DFT results

Formula  System  Theory  Remark  Log10 of the uptake rate on Ru(0001) over that on SiOCH (150 °C)  Log10 of the uptake rate on Ru(0001) over that on SiOCH (250 °C)  Log10 of the uptake rate on Ru(0001) over that on SiOCH (350 °C)
bare Ru(0001) vs. methylated amorphous SiO2 standing in for SiOCH, σ(Si-CH3) = 2.8 nm⁻², σ(OH) = 1.4 nm⁻²  initial uptake of bis(cyclopentadienyl)ruthenium after the inhibitor butanal (100 Pa; a layer with a one-molecule gap in each cell wherever it stays), precursor partial pressure 10 Pa  transition-state theory on rev-vdW-DF2//r²SCAN+rVV10 (no better than guessing on published processes)  this method missed its lab check on sticking probabilities; first steps on ideal surfaces, not a film's selectivity; one patch of a glass that a learned potential made; the slab may have a lower form; this approach missed its lab check on selectivity; uptake on Ru(0001) may be too high; uptake on SiOCH may be too low  22.7  18.2  15.0